DFT results

According to HSE06, the yttrium indium selenide YInSe$_{2}$ (space group R-3m) has a calculated direct band gap of 2.10 eV.
At the r²SCAN level, the (011) face of RhPtO$_{2}$N (space group P2$_{1}$/c) shows a surface energy γ of 1.85 J/m2.